Simulation summary

MACE-MPA-0 (machine-learned potential) predicts that the (110) surface of zinc-blende AlP (space group F-43m) (3.9 Å film) has a surface energy per unit area of 0.75 J/m2. SevenNet-0 (machine-learned potential) gives the (100) Nb1 Ti1 surface (space group No. 65) (slab thickness = 6.5 Å) a surface energy per unit area of 2.21 J/m2. SevenNet-l3i5+D3(BJ) (machine-learned potential) predicts that the (11-20) facet of Al2O3 (aluminum oxide) (space group No. 148) (slab thickness = 7.2 Å) has a surface energy per unit area of 2.03 J/m2. When Al2O3 (phase not stated) is measured, the mean surface energy is 0.905 J/m² (face). optB88-vdW predicts that the (010) surface of Ni3P2Cl2 (space group C2/m) (7.9 Å film) (remark: doubtful: it includes the strain energy of another functional's geometry) has a surface energy per unit area of 0.72 J/m2. DFT (PBEsol) gives the (110) Li2 Mg1 Tl1 surface (space group No. 225) (slab thickness = 9.4 Å) a surface energy per unit area of 0.66 J/m2. PET-OMAD-S (machine-learned potential) gives the (11-20) C2 Nb1 Ti1 surface (space group No. 166) (slab thickness = 7.7 Å) a surface energy per unit area of 3.65 J/m2. DFT (LDA) gives the (110) facet of CaB6 (calcium hexaboride) (space group No. 221) (slab thickness = 14.6 Å) (remark: doubtful: it includes the strain energy of another functional's geometry) a surface energy per unit area of 3.22 J/m2. revTPSS gives the (010) ordered In0.75Al0.25As surface (space group No. 8) (slab thickness = 6.3 Å) (remark: doubtful: it includes the strain energy of another functional's geometry) a surface energy per unit area of 0.55 J/m2. MACE-MPA-0 (machine-learned potential) gives the (001) facet of ReTe2 (rhenium ditelluride) (space group No. 205) (slab thickness = 13.1 Å) a surface energy per unit area of 0.66 J/m2. DFT (LDA) predicts that the (100) facet of LiMnPO4 (lithium manganese phosphate) (space group No. 82) (slab thickness = 12.1 Å) (remark: doubtful: it includes the strain energy of another functional's geometry) has a surface energy per unit area of 0.82 J/m2. CHGNet 0.3.0 (machine-learned potential) predicts that the (11-20) surface of FeCo3 (space group P-6m2) (7.4 Å film) has a surface energy per unit area of 1.68 J/m2. DFT (PBE) predicts that the (11-20) C2 Si1 Ta1 surface (space group No. 156) (slab thickness = 8.0 Å) has a surface energy per unit area of 1.82 J/m2. PET-OMat-S (machine-learned potential) gives the (001) surface of FeSe2 (space group Pa-3) (5.7 Å film) a surface energy per unit area of 0.76 J/m2. PET-OMat-S (machine-learned potential) predicts that the (010) Ag2 Al5 Cu3 surface (space group No. 12) (slab thickness = 6.2 Å) has a surface energy per unit area of 1.04 J/m2. PET-MAD-S 1.6 (machine-learned potential) predicts that the (110) surface of HfTi3 (space group Pmmm) (9.7 Å film) (remark: doubtful: the cells may differ in a second way, such as a distortion that only some of them made, so their differences needn't come from the stated change) has a surface energy per unit area of 1.83 J/m2. MACE-MPA-0 (machine-learned potential) predicts that the (110) ordered Na0.5Li0.5O2 surface (space group No. 10) (slab thickness = 7.6 Å) has a surface energy per unit area of 0.18 J/m2. PW91 predicts that the (010) FeB-type titanium monosilicide surface (space group No. 62) (slab thickness = 3.6 Å) (remark: doubtful: it includes the strain energy of another functional's geometry) has a surface energy per unit area of 1.98 J/m2. DFT (PBEsol) predicts that the (010) Co1 Pt1 Si2 surface (space group No. 26) (slab thickness = 5.9 Å) has a surface energy per unit area of 2.37 J/m2. PET-MAD-S 1.6 (machine-learned potential) predicts that the (10-10) Al1 Ga3 In2 N6 surface (space group No. 157) (slab thickness = 4.9 Å) has a surface energy per unit area of 1.71 J/m2. SevenNet-l3i5 (machine-learned potential) gives the (10-10) C6 Si5 Sn1 surface (space group No. 157) (slab thickness = 4.8 Å) a surface energy per unit area of 2.44 J/m2. DFT (PBEsol) gives the (11-20) surface of AuCd (space group R-3m) (9.0 Å film) a surface energy per unit area of 0.85 J/m2. DFT (LDA) gives the (11-20) 9R-zinc sulphide surface (slab thickness = 5.8 Å) a surface energy per unit area of 0.67 J/m2. DFT (LDA) gives the (001) tetragonal sodium borohydride surface (space group No. 137) (slab thickness = 14.5 Å) (remark: doubtful: it includes the strain energy of another functional's geometry) a surface energy per unit area of 0.31 J/m2. DFT (PBE) predicts that the (10-10) facet of AlN (aluminum nitride) (slab thickness = 5.4 Å) has a surface energy per unit area of 1.96 J/m2.